| Crystal | Symmetry | Theory | Result |
|---|---|---|---|
| Y3ZrCu4 | P4/mmm | DFT (r2SCAN) | ⟨q_Bader⟩(Y) 1.50 e; ⟨q_Bader⟩(Zr) 1.33 e; ⟨q_Bader⟩(Cu) -1.46 e |
| AcBiAs₂ | Pm | r2SCAN+rVV10 | volume per atom 31.5 Å³/atom |
| LaCu₂GaGe | P4/nmm | DFT (r2SCAN) | Ga 4s orbital occupancy per atom 1.2; barycentre of the filled part of the Ga 4s band referenced to the Fermi energy -6.33 eV; Ga 4p orbital occupancy per atom 2.4; barycentre of the filled part of the Ga 4p band referenced to the Fermi energy -2.86 eV; Ge 4s orbital occupancy per atom 1.4; barycentre of the filled part of the Ge 4s band referenced to the Fermi energy -8.71 eV |
| Y2Sc2Ge2O | I4/mmm | DFT (r2SCAN) | modulus of elasticity in shear 64.5 GPa; Young's modulus of elasticity 158 GPa; transverse contraction ratio 0.23; mass per unit volume 5.13 g/cc; bulk modulus (K) 96.6 GPa; Ranganathan–Ostoja-Starzewski anisotropy index 0.20 |
| Cs2OsO5 | Fmm2 | r2SCAN+rVV10 shifted to the HSE06 gap | n (E ∥ a, λ = 589 nm) 1.95; refractive index nb at 589 nm 2.18; refractive index nc at 589 nm 1.87 |
| BaP₂ | P2₁/c | hybrid DFT (HSE06) | calculated band gap 1.12 eV |
| MgMnP | P4/nmm | DFT (r2SCAN) | modulus of elasticity in shear 55.3 GPa; Young's modulus of elasticity 131 GPa; transverse contraction ratio 0.18; mass per unit volume 3.95 g/cc; bulk modulus (K) 68.1 GPa; Ranganathan–Ostoja-Starzewski anisotropy index 0.12 |
| Cu₃TaTeS₃ | R3m | hybrid DFT (HSE06) | calculated smallest direct gap 3.06 eV; calculated fundamental gap including spin–orbit effects 2.33 eV; calculated lowest direct bandgap including spin-orbit interaction 2.94 eV |